Calculated properties

RPBE//rev-vdW-DF2 predicts that NH2NH adsorbed on Ru(0001) precovered with 1.3 cod per nm² (1.59 nm² cell, cod: 1,5-cyclooctadiene) (remark: the same calculation in rev-vdW-DF2 missed its lab check on clean surfaces; the clean surface's cell may differ in width) has an E_ads − E_ads(clean surface), positive if weaker of 0.37 eV.